Computed values

According to PBE, Pd3Ge [Pm-3m, no. 221] has an average electron speed at the Fermi level of 2.503 10⁵ m/s, an isotropic shear modulus μ (Hill approximation) of 52.29 GPa, a Young's modulus (Voigt–Reuss–Hill average) of 141.4 GPa, a single-crystal elastic constant C11 of 207.8 GPa, a single-crystal elastic constant C12 of 135.8 GPa and a single-crystal elastic constant C44 of 67.12 GPa.
According to SCAN, bcc metallic silver has an average electron speed at the Fermi level of 14.36 10⁵ m/s.
According to PBEsol, MgHgBi [F-43m, no. 216] (remark: doubtful) has an average electron speed at the Fermi level of 7.844 10⁵ m/s.
According to PBE, HfAgGa2 [P4/mmm, no. 123] (+3% biaxial strain in the (001) plane) has an average electron speed at the Fermi level of 6.790 10⁵ m/s and a mean in-plane stress σ_∥ (positive = tensile) of 3.743 GPa.
At the LDA level, L10 NiCu (+4.5% biaxial strain in the (100) plane, other dimensions held) shows an average electron speed at the Fermi level of 2.773 10⁵ m/s, a ΔE vs. the undeformed cell of 58.91 meV atom⁻¹ and a mean in-plane stress σ_∥ (positive = tensile) of 17.36 GPa.
According to MS2, ZrSi (zirconium monosilicide) [F-43m, no. 216] (at 12 GPa) has an average electron speed at the Fermi level of 2.122 10⁵ m/s.
At the PBEsol level, PtCoOSe [R3m, no. 160] shows an average electron speed at the Fermi level of 3.299 10⁵ m/s.
According to LAK, ZrN (zirconium(III) nitride) [P63/mmc, no. 194] (started as P-3m1) (remark: doubtful) has an average electron speed at the Fermi level of 4.506 10⁵ m/s.
According to PBEsol, YGa3 [Pm-3m, no. 221] (on the lattice of YAl3) (remark: doubtful) has an average electron speed at the Fermi level of 6.517 10⁵ m/s.
At the r²SCAN level, NbN [Fm-3m] shows an average electron speed at the Fermi level of 8.556 10⁵ m/s.
At the revTPSS level, Fe2PBr [R-3m] shows an average electron speed at the Fermi level of 1.681 10⁵ m/s and a highest spin moment of any atom of 1.006 Bohr magnetons.
At the PBE level, CoZnO2 [P3m1, no. 156] (remark: not the ground state) shows an average electron speed at the Fermi level of 0.996 10⁵ m/s and a highest spin moment of any atom of 2.384 Bohr magnetons.